Computed values

crystal & symmetry & system & method & remark & result \\
\hline
non-crystalline In-Zn oxide of metal composition In:Zn = 2:1 & - & O atom (bonded to 4 Zn; 2.60 Å from the defect) at an O vacancy holding two H (charge 0; as two H on metals; the missing O was bonded to 2 In and 2 Zn; nearest metals Zn at 2.1 Å, In at 2.3 Å, In at 2.5 Å, In at 3.0 Å and Zn at 3.3 Å) & r2SCAN & such values missed their lab check; a learned potential made the glass; includes a lasting rearrangement of the glass & oxygen-17 quadrupolar coupling C_Q 2.34 MHz; EFG asymmetry parameter η 0.74 \\
amorphous HfO2 after 2.5 per nm² O-to-2 F replacements on the bare surface & - & recoil ejection of HfF from the surface, kick along the outward normal to the group HfF as a whole, which has 2 Hf-O and 2 Hf-F bonds to the surface and whose Hf lies 1.83 Å below the highest atom, 1.19 nm² cell at 0 K & r²SCAN molecular dynamics & not checked against measurements; it probably comes clear as an ion, and the cost of making it neutral is counted; a learned potential made the glass & outward E_kin of HfF3O after escape (estimate for 17.18 eV recoil) 1.04 eV \\
hydroxylated (-111) surface of monoclinic ZrO2 with 4.5 bridging OH groups per nm² & - & O atom (bonded to C; accepting an H bond from O) of intact adsorbed RuCpEt(CO)2, coverage 0.75 per nm² & HSE06 ΔSCF on r²SCAN+rVV10 geometries & not checked against measurements & core-level O 1s binding-energy shift (relative to O bonded to C in gaseous RuCpEt(CO)2) -0.30 eV \\
H/Si(100)-(2×1) with one H at each end of every dimer & - & reaction Si-H* + Zr(NEtMe)4 → Si-Zr(NEtMe)3* + HNEtMe (ligand exchange on a hydrogen-ended surface), 1.18 nm² cell & rev-vdW-DF2//r²SCAN+rVV10 & not checked against measurements; the saddle covers only part of the step & overall energy barrier including desorption (largest rise from any state to a subsequent one) 0.54 eV \\
wurtzite GaN & P63mc, hexagonal & substitutional sulfur impurity at the nitrogen site adjacent to a gallium vacancy defect, charge -2, Cs symmetry, local vibrational mode: the 3rd highest of 4, in a phonon gap & r2SCAN & - & mode kinetic energy fraction on the defect S 0.32; modal KE fraction (nearby N, higher value of 2) 0.14; mode KE fraction on one Ga at 2.24 Å from defect S (higher of 2 values) 0.08; squared amplitude of the normalized mass-weighted eigenvector on a nearby N atom (smaller value of 2 such atoms) 0.07; kinetic energy fraction of the mode localized on a Ga atom near the defect 0.06; lower of the kinetic energy distribution (KED) fractions for the 2 gallium atoms 2.24 Å from the defect's sulfur 0.04 \\
NbSi2 & P6222 & free-standing 0.87 nm diameter [0001] nanowire, 27 atoms per repeat, as Nb9Si18, 300 K, current along the wire & RPBE on rescaled r²SCAN geometries & not checked against measurements; partly reconstructed from the ideal cut; functionals differ widely on its moments; very sensitive to the Fermi level & conductance in the ballistic limit (Fermi energy shifted by -0.2 eV) 1.48 G₀; conductance in the ballistic limit (Fermi energy shifted by -0.1 eV) 0.542 G₀; conductance in the ballistic limit (Fermi energy shifted by +0.1 eV) 1.87 G₀; conductance in the ballistic limit (Fermi energy shifted by +0.2 eV) 2.22 G₀ \\
(0001) surface of α-quartz SiO2 with 9.7 F per nm² & - & etch step (*O)2SiF2 + Cl(g) → (*O)SiClF2 + *O• (Cl• breaking the Si-O back bond, from the Si side), 1.44 nm² cell & HSE06-D3(BJ)//r²SCAN+rVV10 with a CCSD(T) cluster correction & not checked against measurements; without the halogen atom's spin-orbit coupling & adsorption energy of the unreacted molecule (negative = exothermic) -0.14 eV; reaction energy referenced to the separated reactants 1.47 eV \\
W2N & I41/amd, tetragonal & free-standing 1.13 nm thick (101) film, 18 atomic layers, both faces W-terminated and cut 0.94 Å above the next N/W layer, 300 K, current along [010] & RPBE on rescaled r²SCAN geometries & not checked against measurements; functionals differ widely on its moments & G_ball/W 6.66 G₀/nm; ballistic electrical conductance divided by cross-section area 0.453 ×10¹⁵ S/m²; ballistic conductance per unit area relative to bulk 0.513; (σ/τ)/(σ/τ)_bulk at equal constant τ 0.290; relative contribution of the majority spin channel to the total ballistic conductance 51 % \\
Al3Ti & I4/mmm, tetragonal & I trapped at a vacancy of Al, the lowest of the inequivalent Al sites, I next to 4 Ti and 8 Al, including the vacancy's formation, I taken from HI with release of H2, removed Al referred to the pure element & PBEsol on rescaled r²SCAN geometries & not checked against measurements & dissolution energy neglecting zero-point vibrations 1.69 eV; ZPE-corrected solution energy (ZPE from r2SCAN) 1.71 eV \\
N occupying an interstitial site under the Si-terminated (011) surface of MnP-structure RhSi & - & axes b < a < c, the most weakly bound atom of an adsorbed layer of 5.1 N atoms/nm² (4 per cell), with the others left on the surface, most stable site 2.15 to 4.3 Å deep & r²SCAN+rVV10 on rescaled rev-vdW-DF2 geometries & the same calculation in rev-vdW-DF2 missed its lab check on pure metals; reference state: metastable, as a structure with another adatom moved lies lower & energy relative to the adsorbed state N* 0.92 eV \\
gas-phase dissociative ionization e⁻ + TiF3(NMe2) → TiF3 + NMe2⁺ (rearranged) + 2 e⁻ & - & - & CCSD(T)//ωB97X-D3(BJ) & not checked against measurements; some of this molecule's thresholds have a large triples correction & 0 K thermochemical limit for the reaction 9.12 eV \\
a 4-atom Re cluster on monolayer MoS2 & - & lowest form found, unreacted with the surface & rev-vdW-DF2 & the same calculation in r2SCAN+rVV10 missed its lab check; rests on an intact structure that is metastable against reacting with the surface & excess energy per atom relative to the bulk metal 3.38 eV; energy released per atom on forming the adsorbed cluster from free gas-phase atoms (positive if exothermic) 4.70 eV \\
4H-SiC & P63mc, hexagonal & carbon antisite on the silicon site adjacent to a substitutional chlorine impurity at the carbon site, 4H polytype, charge 0, spin 1/2, on the hexagonal site of C and the quasi-cubic site of Si, about Cs symmetry, nucleus: C with 4 Si at 1.83 to 1.89 Å, 1.83 Å from the atom with the most spin & PBEsol on HSE06 geometries & - & isotropic ¹³C hyperfine coupling constant 25.7 MHz; b(¹³C) (where A∥ = a + 2b) 1.76 MHz; Voronoi atomic spin population ρ 0.030 electrons \\
the reaction 2 Ni(iPr-amd)2(g) + 6 Al(CH3)2Cl(g) → Ni2Al3(s) + 3 Al(CH3)Cl2(g) + 2 HiPr-amd(g) + 2 CH3CHCH2(g) + 2 CH3CCH(g) + 2 CH3CN(g) + 7/2 C2H2(g) + 2 HCN(g) + 12 H2(g) & - & HiPr-amd: N,N'-diisopropylacetamidine, iPr-amd: N,N'-diisopropylacetamidinate & RPBE//rev-vdW-DF2 & this method missed its lab check, putting depositions too far uphill & reaction energy (electronic) 15.95 eV; reaction free energy ΔG(T = 200 °C, p_i = 1 bar for each gas) -0.35 eV; reaction free energy ΔG(T = 300 °C, p_i = 1 bar for each gas) -3.11 eV; reaction free energy ΔG(T = 400 °C, p_i = 1 bar for each gas) -5.90 eV \\
P21/c monoclinic phase of Hf0.75Zr0.25O2 with Ca dopants at 3.12% of cation sites and charge-neutralizing O vacancies at 1.56% of sites & - & stress-free, one quasi-random Hf23Zr8CaO63 cell & r²SCAN+rVV10 & - & mean Ca charge state from Bader partitioning, positive for electron loss 1.57 e; mean Hf charge state from Bader partitioning, positive for electron loss 2.72 e; mean Zr charge state from Bader partitioning, positive for electron loss 2.68 e; mean O charge state from Bader partitioning, positive for electron loss -1.36 e \\
amorphous 5:1:6 indium-gallium-zinc oxide & - & O atom (of a hydroxyl; neighbours Zn at 2.04 Å (which has 4 O), Zn at 2.22 Å (5 O), In at 2.52 Å (6 O); H at 0.970 Å; 0.97 Å from the defect) at interstitial H (charge +1; as a hydroxyl; nearest metals Zn at 2.4 Å, Ga at 2.6 Å, Zn at 2.6 Å, Zn at 2.7 Å and In at 2.8 Å), 1 eV broadening, energy scale calibrated to ZnO's measured peak & LAK with a full core hole on r²SCAN geometries & such values missed their lab check; a learned potential made the glass & oxygen K-edge XAS onset (0.25 Mb cross-section threshold) 533.19 eV; centre of gravity of the oxygen K-edge X-ray absorption spectrum over 528–548 eV 538.59 eV; O K-edge XANES peak energy (peak 1 of 2) 535.6 eV; E_peak (O K-edge XAS, 2nd of 2 peaks) 541.3 eV \\
Sb-doped MgZnO2 (Pmc2₁) with 3.12% of the Mg sites replaced by Sb (6.6×10²⁰ cm⁻³) & - & ordered alloy, periodic array of neutral dopants, at the undoped r2SCAN lattice, no spin-orbit coupling & LAK on r²SCAN geometries & the same calculation in HSE06 missed its lab check & rigid-band electron optical mass along [100] of the dopant-free host at the same carrier concentration 0.432 m_0; conductivity effective mass along b for the undoped host with rigid bands filled to the same electron concentration 0.449 m_0; m*_opt ∥ c (undoped host, rigid bands, same n) 0.442 m_0 \\
reaction Ir(Cp)* → Ir(cyclo[CCHCHCHCH])* + H* on Ir(211) & - & - & harmonic transition-state theory on rev-vdW-DF2 & this method missed its lab check on barriers; an adsorbate's ring lies on the surface, and has nearly left its metal & log10 of the reverse rate coefficient in s⁻¹ per surface site at 300 °C, for unit coverages of the reacting species 5.7 \\
bare wurtzite ZnO(10-10) & - & etch step NF3(g) → F (on 1 Zn) + F (on 2 Zn) + NF (on 1 O), with the surface's Zn-O formed, and Zn-O parted (NF3 breaking its N-F bond), 1.34 nm² cell & transition-state theory on rev-vdW-DF2//r²SCAN+rVV10 & not checked against measurements; a lower path may exist & base-10 logarithm of the reaction rate in s⁻¹ per unoccupied site, starting from the gaseous reactant at 1 Torr and 25 °C 1.2; base-10 logarithm of the reaction rate in s⁻¹ per unoccupied site, starting from the gaseous reactant at 1 Torr and 250 °C 1.5; base-10 logarithm of the reaction rate in s⁻¹ per unoccupied site, starting from the gaseous reactant at 1 Torr and 600 °C 1.9; base-10 logarithm of the first-order rate constant in s⁻¹ for reaction of the adsorbed reactant at 25 °C 8.3; base-10 logarithm of the first-order rate constant in s⁻¹ for reaction of the adsorbed reactant at 250 °C 10.1; base-10 logarithm of the first-order rate constant in s⁻¹ for reaction of the adsorbed reactant at 600 °C 11.0 \\
α-Al2O3 & R-3c & Hf on Al's site next to interstitial H, in its lowest form at each charge & HSE06 & the pair may not be bound; not checked against measurements & relaxation volume (charge state +2, electron reservoir at the VBM) 16.6 Å³; relaxation volume of the defect with charge +2, electron chemical potential at the CBM 33.0 Å³; change in formation energy per unit tensile biaxial strain in the (001) plane for charge state +2 with the Fermi level at the valence band maximum -143 meV/%; lowest slope of formation energy vs. tensile strain among defect orientations, uniaxial stress along [100], charge +2, Fermi level at the valence band maximum -75 meV/%; max ∂E_form/∂ε for [100] uniaxial stress, tension positive, maximum taken over orientations, charge state q = +2, ε_F = VBM -7 meV/% \\
amorphous InGaZnO4 cooled from the melt at 3 K/ps & - & O atom (bonded to 1 In and 2 Ga at 1.86 to 2.16 Å), defect-free, quenched sample 6 & r2SCAN & such values missed their lab check; a learned potential made the glass & oxygen-17 quadrupolar coupling C_Q 5.62 MHz; EFG asymmetry parameter η 0.19 \\
reduction [MoO2Cl2(OH)(H2O)]⁻ + e⁻ → [MoOCl2(OH)3]²⁻ in water & - & - & ωB97M-V/SMD//B3LYP-D4 with 12 explicit outer waters & the method's mean absolute error on like measurements is 0.19 V & standard half-cell reduction potential versus SHE 0.15 V \\
Si2Cl6* → SiCl2SiCl3* + Cl* on Si-terminated C54-TiSi2(111) with preadsorbed N(CH3)2 at 3.7 nm⁻² & - & 1.36 nm² cell & harmonic transition-state theory on rev-vdW-DF2 & this method missed its lab check on clean surfaces' barriers; the barrier may be too low, as DFT didn't follow the whole path; may be too fast, as any rise to the separated fragments isn't counted & log10(k_f/s⁻¹) at 200 °C 4.6; log10(k_f/s⁻¹) at 300 °C 6.2; log10(k_f/s⁻¹) at 400 °C 7.3; log10 of the reactive sticking coefficient at 300 °C, neglecting site blocking by the layer -7.0 \\
Al2SbAs & P-4m2, tetragonal & substitutional titanium impurity at the aluminum site, an ordered alloy & DD-RSH-CAM & this method missed its lab check & lowest charge state that is stable -1 e \\
individual Cr atom on the (0001) surface of Ru & - & - & transition-state theory on RPBE with r²SCAN+rVV10's prefactor & the same calculation in r2SCAN+rVV10 missed its lab check on barriers; functionals disagree on its spin & hopping rate per path in the easiest direction at 25 °C 8.1e+08 s⁻¹; hopping rate per path in the easiest direction at 100 °C 4.1e+09 s⁻¹; hopping rate per path in the easiest direction at 250 °C 2.6e+10 s⁻¹; hopping rate per path in the easiest direction at 400 °C 7.2e+10 s⁻¹ \\
MgO & Fm-3m & B on Mg's site next to a vacancy of O, charge 0, spin 1/2, about Cs symmetry, nucleus: B with 2 O at 1.50 Å and 3 Mg at 2.48 to 2.51 Å, part of the defect and with the most spin & r²SCAN on HSE06 geometries & in a test radical the isotropic part was over 25% off the all-electron value & isotropic ¹¹B hyperfine coupling constant 629 MHz; A_dip(¹¹B) (A∥ = A_iso + 2A_dip) 31.3 MHz \\
the second transition state in the aqueous oxidation of the Si-Si bond of Si(OH)3-SiH2BH3⁻ (a cluster model of boron-doped silicon) by peracetic acid & - & 3 further explicit waters, etchant at 1 mol/L, multistep oxidation; at this point: H transfer & ωB97M-V/SMD//B3LYP-D4 & - & Si-Si WBO (bond to leaving group) 0.90; intrinsic atomic orbital partial charge on the central silicon atom 1.46 e; IAO partial charge of the leaving silicon atom 0.25 e \\
interfacial diffusion of H at the Cu(111)/Ru(0001) coincidence interface & - & matched at 13:12 surface cells, rotated by 16.1°, Ru strained by -2.7% and -2.7% & PBEsol & the same calculation in r2SCAN missed its lab check; an idealized interface & activation energy Q for diffusion parallel to [-101], incl. any defect formation 0.39 eV; activation energy Q for diffusion parallel to [1-21], incl. any defect formation 0.39 eV; activation energy difference relative to bulk diffusion, along the easiest direction -0.02 eV; segregation-corrected activation energy difference, Q_gb + E_seg − Q_bulk (easiest direction) -0.36 eV \\
Rh thermal ALD on Rh(111) with RhH(PF3)4 as the precursor and O3 as the co-reactant & - & doses: 10 Pa for 2 s then 100 Pa for 10 s, with 5 s purges & a mean-field microkinetic model on rev-vdW-DF2 (worse than guessing on published processes) & this model missed its lab check; no growth of Rh, with solid RhO2 favoured; that may be false, as this functional puts deposition too far uphill; the precursor alone deposits more if its residues can form a compound & net growth per cycle (GPC) of Rh at 300 °C 0.024 atoms/nm²; net growth per cycle (GPC) of Rh at 400 °C 0.025 atoms/nm² \\
amorphous 2:3:1 indium-gallium-zinc oxide & - & O atom (bonded to 3 Ga; to 1 In and 3 Ga without the defect; 2.73 Å from the defect) at an O vacancy holding two H (charge +2; as one H on metal and a hydroxyl; the missing O was bonded to 1 In and 2 Ga; nearest metals Ga at 1.8 Å, In at 2.2 Å, Ga at 2.5 Å, Ga at 3.4 Å and Ga at 3.8 Å) & r2SCAN & such values missed their lab check; a learned potential made the glass & oxygen-17 quadrupolar coupling C_Q -3.37 MHz; EFG asymmetry parameter η 0.58 \\
2H-MoTe2 & P63/mmc & interstitial Mn, in the growth that favours it most, with chemical potentials relative to the elements of -0.9 eV for Mn & r²SCAN+rVV10 with HSE06 band edges & a lower state may be missing; not checked against measurements & defect formation energy at the valence band maximum (q = +1) 1.68 eV; defect formation energy at the valence band maximum (q = 0) 1.79 eV; defect formation energy at the valence band maximum (q = -1) 2.99 eV; E_form (E_F at midgap) 1.79 eV \\
Si2H6* dissociation to 2 SiH3* on the Si-terminated (112) surface of tetragonal WSi2 with 8.0 Cl adatoms per nm² & - & 1.24 nm² cell & harmonic transition-state theory on optB88-vdW//rev-vdW-DF2 & the same calculation in rev-vdW-DF2 missed its lab check on clean surfaces' barriers; the surface itself rearranges; the layer has a lower arrangement that the search missed; may include a further rebuilding of the surface; no saddle, and the path may rise further & log10(k_f/s⁻¹) at 200 °C -16.5; log10(k_f/s⁻¹) at 300 °C -11.1; log10(k_f/s⁻¹) at 400 °C -7.3 \\